Formula	System	Method	Remark	out-of-plane d33,f of a substrate-clamped film [pm/V]
wurtzite AlN with 4.17% B on the cation sublattice	(0001) film, -1% biaxial strain, one Al46B2N48 SQS, single-domain	r2SCAN+rVV10	this method missed its lab check	3.03
wurtzite AlN co-doped with Mg (8.33% of cation sites) and Hf (8.33% of cation sites)	(0001) film, +2% biaxial strain, one Al40Mg4Hf4N48 SQS, single-domain	GGA-PBEsol	the same calculation in r2SCAN+rVV10 missed its lab check	11.69
polar orthorhombic (Pca21) Hf0.5Zr0.5O2 with Gd on 6.25% of the cation sites and compensating vacancies on 1.56% of the O sites	(111) film at +3% biaxial strain, one quasi-random Hf15Zr15Gd2O63 cell, single domain, axis 1 the long one and 3 along the polarization as counted from fluorite	r²SCAN	not checked against measurements; the polar phase is strongly distorted	2.29
wurtzite Al0.75Sc0.25N with Ga on 16.7% of the cation sites	(0001) film at -1% biaxial strain, one quasi-random Al28Sc12Ga8N48 cell, single domain	r²SCAN	the same calculation in r2SCAN+rVV10 missed its lab check	5.82
AlN (wurtzite, P6_3mc)	(0001) thin film under +2% epitaxial strain, equal biaxial, single domain	GGA-PBEsol	not checked against measurements	6.80
wurtzite AlN co-doped with Mg (25% of cation sites) and Ta (12.5% of cation sites)	(0001) film, -1% biaxial strain, one Al30Mg12Ta6N48 SQS, single-domain	r2SCAN+rVV10	this method missed its lab check	6.75
Ba-substituted polar orthorhombic Hf0.5Zr0.5O2 with Ba on 3.12% of cation sites and 1.56% of the O sites vacant to compensate it	(001) film, -3% biaxial strain, Zr16Hf15BaO63 SQS cell, single domain, axis 1 = long axis, axis 3 ∥ P (fluorite reference)	LDA	not checked against measurements; functionals disagree widely	-2.45
wurtzite GaN co-doped with Mg (8.33% of cation sites) and Ti (8.33% of cation sites)	(0001) film, +2% biaxial strain, one Ga40Mg4Ti4N48 SQS, single-domain	GGA-PBEsol	the same calculation in r2SCAN+rVV10 missed its lab check	4.71